Calculated properties

Calculations on the (100) face of Ce-Ga compound Ce3Ga (No. 221) (terminated by a half layer of Ce over CeGa) with r²SCAN yield a surface energy of 1.15 J/m2.